With B3LYP-D4/C-PCM with 12 explicit outer waters, we obtain for aqueous [Ti(H3SiO4)(OH)2(H2O)3]⁺ (octahedral, singlet, ligand bound by 1 O, protonated at O ×3; ligand, in any protonation state: silicate) a mean coordination bond length ⟨Ti–O_lig⟩ of 1.848 angstrom, a mean titanium–oxygen distance for coordinated OH⁻ of 1.825 angstrom, an average Ti–OH₂ bond length of 2.169 angstrom, a number of H-bonds donated to outer-shell waters of 10 and a number of hydrogen bonds accepted from outer-sphere water molecules of 6.